Crystal; Symmetry; Functional; Result
Be2BrCl3; Cm; r²SCAN+D3(BJ); average bond length from Cl to its 2 closest atoms 2.026 Å
monoclinic Cs3Mg3BrCl8; #8; r2SCAN; "average bond length from Cl to its 2 closest atoms 2.506 Å; average bond length from Br to its 2 closest atoms 2.684 Å"